Simulation summary

DFT-PBE predicts that the (10-10) surface of w-BN (P63mc) (11.1 Å film) has a surface energy of 1.9 J/m^2.
In the lab, N4Si3 (phase not stated) shows a mean surface energy of 1.8 J/m² (powder, clean, not oxidised). PBE+D3(BJ) predicts that a (0001)-oriented beta-N4Si3 surface (7.3-Å-thick slab) (remark: doubtful: it includes the strain energy of another functional's geometry) has a surface energy of 3.1 J/m^2.
PET-OMAD-S (machine-learned potential) gives a (110)-oriented monoclinic Al2InN5Sc2 surface (C2/m) (5.9-Å-thick slab) a surface energy of 2.1 J/m^2.
DFT-PBE predicts that the (001) surface of ZrAgGe (I4/mmm) (7.2 Å film) (remark: doubtful: it includes the strain energy of another functional's geometry) has a surface energy of 1.3 J/m^2.